1. α-cristobalite SiO2(101) with a single-silanol density of 4.9 nm⁻², band of the O-H stretch of hydrogen-bonded OH bonded to Si (one mode per cell) at the reacting site after the step Zr-O-H* + Hf(NMe2)4 → Zr-O-Hf(NMe2)3* + HNMe2 (earlier: ZrCl4 binds at O-H and loses Cl as HCl, then H2O replaces the grafted group's Cl with OH, releasing HCl (three times)), 1.6 nm² per periodic cell: r²SCAN+rVV10 (remark: the product may have lower forms) avg. bond length (stretching bonds) 1.050 Å, Cartesian harmonic force constant k coupling the two atoms along their bond 18.8 eV/Å², hydrogen-to-nitrogen distance in the hydrogen bond 1.60 Å
2. AlAs (aluminum arsenide), Al-site Ta, q = +2, defect density 1×10²⁰ cm⁻³, without phonon-carrier scattering: PBEsol (partly with r²SCAN force constants) + T-matrix and Boltzmann transport (remark: the same calculation in r2SCAN missed its lab check on dopants that give free carriers; the defect's scattering is probably a little low; from a small supercell, whose images affect the defect strongly) lattice thermal conductivity κL at 200 K 27.7 W m⁻¹ K⁻¹, lattice thermal conductivity κL at 400 K 17.2 W m⁻¹ K⁻¹, lattice thermal conductivity κL at 600 K 12.8 W m⁻¹ K⁻¹